DFT results

Formula	Case	Method	Remark	Shortest bond from adsorbate Al to surface Rh [Å]	Shortest bond from adsorbate I to surface Al [Å]	Longest Al-I bond length within the adsorbate [Å]
AlI3_ad on the RhAl(110) facet terminated by both Al and Rh and already bearing I adatoms at an areal density of 4.9 nm⁻²	1.01 nm² cell	rev-vdW-DF2	an adsorbed state may be short-lived	2.47	2.95	2.68